Simulation summary

| formula | space group | case | method | remark | result |
|---|---|---|---|---|---|
| Cd4ZnS5 | R3m | S on Cd's site, site 3a at 0 0 0.2 | r2SCAN with HSE06 band edges | - | (1-/2-) level relative to the valence band maximum 1.96 eV; (1-/2-) level's depth below the conduction band minimum 0.24 eV |
| monoclinic gallia | - | Zn–N complex (Zn_Ga–N_O) | HSE | the host may rearrange around N_O–Zn_Ga(+4) | (4+/3+) level relative to the valence band maximum 0.62 eV; (4+/3+) level's depth below the conduction band minimum 3.57 eV |
| Zn4CdTe4Se | Imm2 | N on the Te site (N_Te), site 4d at 0 0.3 0.28 | DD-RSH-CAM | - | (0/1-) level relative to the valence band maximum 0.04 eV; (0/1-) level's depth below the conduction band minimum 2.44 eV |
| Ca4Si2O7F2 | P21/c | Si vacancy, site 4e at 0.23 0.19 0.63 | HSE | - | (0/2-) level relative to the valence band maximum 3.38 eV; (0/2-) level's depth below the conduction band minimum 3.07 eV; (2-/4-) level relative to the valence band maximum 4.58 eV; (2-/4-) level's depth below the conduction band minimum 1.87 eV |
| dicopper oxide | Pn-3m | Na–Cl complex (Na_Cu–Cl_O) | HSE | Cl_O–Na_Cu(-1) has rearranged away from the named sites | (1+/1-) level relative to the valence band maximum 1.26 eV; (1+/1-) level's depth below the conduction band minimum 0.77 eV |
| MoLa2O6 | I41/acd | Mo self-interstitial (Mo_i) | HSE | - | (1+/0) level relative to the valence band maximum 3.11 eV; (1+/0) level's depth below the conduction band minimum 0.89 eV; (0/1-) level relative to the valence band maximum 3.65 eV; (0/1-) level's depth below the conduction band minimum 0.35 eV |
| TiZrCa2Si2O10 | P-1 | La on the Ca site (La_Ca) | r2SCAN with HSE06 band edges | further charges may be stable | (1+/0) level relative to the valence band maximum 3.83 eV; (1+/0) level's depth below the conduction band minimum 1.19 eV |
| beta-Si3N4 | P63/m | Ge on Si's site next to Mg on Si's site | r²SCAN | Ge_Si–Mg_Si(-2) is lower with its parts further apart | (1-/2-) level relative to the valence band maximum 1.00 eV |
| LaHPo | P-6m2 | Zr on the La site (Zr_La) | HSE | - | (1+/0) level relative to the valence band maximum 2.21 eV; (1+/0) level's depth below the conduction band minimum 0.03 eV |
| Al4P6S18 | C2 | vacancy on the P sublattice (V_P), site 4c at 0.19 0.19 0.17 | HSE | - | (1+/1-) level relative to the valence band maximum 1.77 eV; (1+/1-) level's depth below the conduction band minimum 1.44 eV |
| BiAg3O3 | I41 | Co on the Bi site (Co_Bi), site 8b at 0.1 0.78 0.63 | DD-RSH-CAM | - | (0/1-) level relative to the valence band maximum 1.30 eV; (0/1-) level's depth below the conduction band minimum 1.68 eV; (1-/4-) level relative to the valence band maximum 2.74 eV; (1-/4-) level's depth below the conduction band minimum 0.23 eV |
| PtCs2C2 | P-3m1 | vacancy on the C sublattice (V_C) | r2SCAN with HSE06 band edges | - | (2+/1+) level relative to the valence band maximum 0.18 eV; (2+/1+) level's depth below the conduction band minimum 1.75 eV; (1+/0) level relative to the valence band maximum 0.81 eV; (1+/0) level's depth below the conduction band minimum 1.12 eV; (0/1-) level relative to the valence band maximum 1.85 eV; (0/1-) level's depth below the conduction band minimum 0.08 eV |